{"compound": "CoF(OH)(H2O)4⁺ (aq)", "system": "singlet state, octahedral geometry", "method": "B3LYP-D4/C-PCM with no outer waters", "Co–F bond distance [Å]": 1.823, "length of the Co–O(H) bond [Å]": 1.836, "minimum Co–O(H2O) bond distance [Å]": 1.932, "longest Co–O(H2O) bond [Å]": 1.991}
{"compound": "aqueous [CoF2(OH)(H2O)]⁻", "system": "tetrahedral, quartet", "method": "B3LYP-D4/C-PCM with no outer waters", "Co–F bond distance [Å]": 1.927, "length of the Co–O(H) bond [Å]": 1.924, "Co–OH₂ distance [Å]": 2.135}
{"compound": "CoF2(H2O)4⁺ (aq)", "system": "singlet state, octahedral geometry", "method": "B3LYP-D4/C-PCM with no outer waters", "Co–F bond distance [Å]": 1.831, "minimum Co–O(H2O) bond distance [Å]": 1.920, "longest Co–O(H2O) bond [Å]": 1.927}